Simulation summary

crystal; space group; system; method; r2SCAN Ziman electron-phonon resistivity at 77 K, SOC-corrected where applicable [micro-ohm cm]
monoclinic Zr4GeTe5; C2/m; -; the Boltzmann equation for a metal (r2SCAN, scaled by Ziman's formula, with PBEsol's spin-orbit correction); 16.41
cubic SnSc3B; Pm-3m; -; the Boltzmann equation for a metal (r2SCAN, scaled by Ziman's formula, with PBEsol's spin-orbit correction); 6.44
tetragonal In3HgNa4; P-4m2; -; the Boltzmann equation for a metal (r2SCAN, scaled by Ziman's formula, with PBEsol's spin-orbit correction); 6.34
orthorhombic In2PtBa; Cmcm; -; the Boltzmann equation for a metal (r2SCAN, scaled by Ziman's formula, with PBEsol's spin-orbit correction); 7.21
cubic Ir7Y4Ge6; Im-3m; -; the Boltzmann equation for a metal (r2SCAN, scaled by Ziman's formula, with PBEsol's spin-orbit correction); 7.81
half-Heusler MgPdSb; F-43m; -; the Boltzmann equation for a metal (r2SCAN, scaled by Ziman's formula, with PBEsol's spin-orbit correction); 1.97
TaMo7; Immm; -; the Boltzmann equation for a metal (r2SCAN, scaled by Ziman's formula, with PBEsol's spin-orbit correction); 0.70
orthorhombic SnNi5As2; Immm; -; the Boltzmann equation for a metal (r2SCAN, scaled by Ziman's formula, with PBEsol's spin-orbit correction); 5.01
monoclinic PtNb2Te6; C2/m; spin-orbit: if heavy; the Boltzmann equation for a metal (r2SCAN, scaled by Ziman's formula, with PBEsol's spin-orbit correction); 26.68
orthorhombic Y3CBi; Cmmm; -; the Boltzmann equation for a metal (r2SCAN, scaled by Ziman's formula, with PBEsol's spin-orbit correction); 10.67
orthorhombic Zr3SbN; Cmcm; -; the Boltzmann equation for a metal (r2SCAN, scaled by Ziman's formula, with PBEsol's spin-orbit correction); 8.59
orthorhombic Pt2Sc2Li; Immm; -; the Boltzmann equation for a metal (r2SCAN, scaled by Ziman's formula, with PBEsol's spin-orbit correction); 5.16
Ti2Ta3Mo4; P-3m1; -; the Boltzmann equation for a metal (r2SCAN, scaled by Ziman's formula, with PBEsol's spin-orbit correction); 4.54
rhombohedral W3TaZrHf; R3m; spin-orbit: if heavy; the Boltzmann equation for a metal (r2SCAN, scaled by Ziman's formula, with PBEsol's spin-orbit correction); 2.38
tetragonal TaTiC2; P4/mmm; -; the Boltzmann equation for a metal (r2SCAN, scaled by Ziman's formula, with PBEsol's spin-orbit correction); 1.44
Ta2MoB2; P4/mbm; -; the Boltzmann equation for a metal (r2SCAN, scaled by Ziman's formula, with PBEsol's spin-orbit correction); 2.16